Simulation summary

## gallium on the aluminum site near the interface of a-Al2O3 on a-InGa3Zn2O8, d = 0.3 Å from interface 2 into a-Al2O3, local coordination 4 × O
r2SCAN results
remark: one site in one model; one charge is only metastable; the glass itself may hold the carrier; involves a charge at which the stack's own anions bond to each other; the same calculation in HSE06 missed its lab check
E(+2/+1) − E_V, with E_V of amorphous InGa3Zn2O8: 0.15 eV
E(+2/0) − E_V, with E_V of amorphous InGa3Zn2O8: 0.11 eV